Calculated properties

orthorhombic MgBCH (No. 31), carriers: holes, per-atom: 0.05
functional: r²SCAN
superconducting temperature by anisotropic theory with 0.05 holes per atom in r2SCAN: 34.2 K
electron-phonon coupling λ with 0.05 holes per atom in r2SCAN: 0.68
logarithmic mean energy of the phonons that couple with 0.05 holes per atom in r2SCAN: 65.7 meV